Calculated properties

Q: What does r2SCAN give for ZnMg2Dy (F-43m)?
A: The volume per atom is 21.4 Å³ per atom.